Hf4C3N (space group Pm-3m) | DFT-r2SCAN | DOS within ~0.2 eV of EF 0.151 states/eV per atom | G_VRH 209.5 GPa | Hill Young's modulus EH 497.3 GPa | C11 561.9 GPa | C12 116.2 GPa | C44 201.0 GPa
Ag4CuNiSn2 (space group Pm), -2.4% biaxial strain parallel to (001) | DFT-PBE | DOS within ~0.2 eV of EF 0.388 states/eV per atom | strain energy per atom 5.052 meV atom⁻¹ | ⟨σ∥⟩ (tension positive) -1.671 GPa
CdHgSTe (space group P4/mmm) | RPBE | DOS within ~0.2 eV of EF 0.282 states/eV per atom | Fermi velocity averaged over the Fermi surface 6.275 10⁵ m/s
Cd5SeTe4 (space group I4/mmm), -2% uniaxial strain parallel to [110] | DFT-PBEsol | DOS within ~0.2 eV of EF 0.410 states/eV per atom | strain energy per atom 3.294 meV atom⁻¹ | uniaxial stress (tension positive) -2.082 GPa
WN (space group P63/mmc) | DFT-PBEsol | DOS within ~0.2 eV of EF 0.392 states/eV per atom | Fermi velocity averaged over the Fermi surface 8.215 10⁵ m/s | G_VRH 252.0 GPa | Hill Young's modulus EH 628.3 GPa | ΔE relative to the WC-type structure -110.1 meV atom⁻¹ | polycrystalline Poisson's ratio ν (Hill average) 0.247 [measured: WN (phase not stated): Young's modulus = 390 GPa (single crystal)]
Cu7Ni (space group Fm-3m), -0.8% biaxial strain parallel to (001) | DFT-PBEsol | DOS within ~0.2 eV of EF 0.322 states/eV per atom | strain energy per atom 0.790 meV atom⁻¹ | ⟨σ∥⟩ (tension positive) -1.319 GPa
Sc2Nb2Al3 (space group P6/mmm) | DFT-PBE | DOS within ~0.2 eV of EF 0.637 states/eV per atom
Li2AgBi (space group F-43m), +1.5% uniaxial strain parallel to [001] | DFT-PBEsol | DOS within ~0.2 eV of EF 0.069 states/eV per atom | strain energy per atom 0.114 meV atom⁻¹ | uniaxial stress (tension positive) 0.155 GPa